DFT results

- tetragonal MnS [I-4m2], +2% isotropic strain within the (001) plane: hybrid DFT (HSE06) calculated energy gap 3.38 eV
- tetragonal LiGdOS [P4/nmm]: DFT (PBE) calculated energy gap 2.54 eV
- rhombohedral In6GaP7 [R3m], keeping the In6GaAs7 lattice: DFT (PBE) (remark: doubtful: so small a gap may close between the k-points) calculated energy gap 0.04 eV
- rhombohedral CrCo3Si4 [R3]: DFT (PBEsol) calculated energy gap 0.00 eV
- trigonal LiTi3S6 [P-3m1], +1% isotropic strain within the (0001) plane: DFT (r2SCAN) calculated energy gap 0.00 eV
- orthorhombic TaMo3As4 [Cmc2_1], shear strain of +4.5% between the [001] and [010] directions: DFT (PBE) calculated energy gap 0.00 eV
- WSeTe, sheet, +1.6% biaxial strain in its plane: DFT (PBE) calculated energy gap 1.17 eV
- In8Te4Se3S, 2D slab, biaxially strained in plane by +1.5%: PBE0@PBE calculated energy gap 2.45 eV
- trigonal WTaSe3Te [P3m1], +2.4% isotropic strain within the (0001) plane: rev-vdW-DF2 calculated energy gap 0.00 eV
- monoclinic Pb3Zr2TiO9 [Pm], +2% isotropic strain within the (001) plane: HSEsol calculated energy gap 3.62 eV
- monoclinic MgZn5S6 [Cm], at p = 8 GPa: PBE0@PBE calculated energy gap 4.55 eV
- MgVAsO6 [Cm], at 4.5 GPa: GLLB-SC calculated energy gap 3.63 eV
- orthorhombic Ta3Mo5 [Pmmm]: AM05 calculated energy gap 0.00 eV
- MoSTe, 2D slab: HSE06@PBE calculated energy gap 1.55 eV
- trigonal SiGe [P3m1]: vdW-DF2 calculated energy gap 0.00 eV [measured: Si0.5Ge0.5 (alloy, amorphous): optical gap 1.43 eV (film, hydrogenated a-Si,Ge:H, about 50 at.% Ge, magnetron sputtered, Tauc plot)]
- PtSeTe [P3m1], +2% uniaxial strain along [1-100], other dimensions held: r2SCAN+D3(BJ) calculated energy gap 0.00 eV
- HgS [Cmc21]: DFT (PBEsol) calculated energy gap 0.00 eV [measured: HgS (trigonal): band gap 2.0 eV (approximate value)]
- orthorhombic Pt10HgPbSi2 [Pmmm], -0.5% isotropic strain within the (100) plane: DFT (LDA) calculated energy gap 0.00 eV
- trigonal BaSb2O6 [P-31m], -2.4% isotropic strain within the (11-20) plane: HSE06@PBE calculated energy gap 4.73 eV
- Ti3Mo3SiGe2 [P-62m]: DFT (PBE) calculated energy gap 0.00 eV
- orthorhombic Sn2SiGeO8 [Pmmm]: DFT (PBEsol) calculated energy gap 1.04 eV
- SnWO5 [Pm], +2.4% uniaxial strain along [100]: GW (G0W0 from PBE) calculated energy gap 2.10 eV
- PbSiSb2 [R3m]: HSEsol calculated energy gap 0.00 eV
- tetragonal Co10B4CTe [I422], -3% isotropic strain within the (001) plane: DFT (PBE) calculated energy gap 0.00 eV